Simulation summary

[PET-OMat-S (machine-learned potential)] MnFe2Al in P4/mmm: mean atomic volume = 12.1 Å³ per atom
[HSE03] tetragonal intermetallic MnPtPd2 in P4/mmm, No. 123: average DOS within approximately ±0.2 eV of the Fermi level = 0.515 states/eV per atom, spin polarization near EF = -36.57 %, largest atomic spin magnetic moment = 4.333 μB